Calculated properties

* CHC adsorbed on the Ru(0001) surface precovered with 3.9 × 10^14 CO/cm², cell cross-section 1.02 nm^2: optB88-vdW//rev-vdW-DF2 (remark: the same calculation in rev-vdW-DF2 missed its lab check on clean surfaces) formation energy referenced to gas-phase CH₄ and H₂ 2.08 eV, weakening of adsorption relative to the clean surface (positive if weaker) 0.11 eV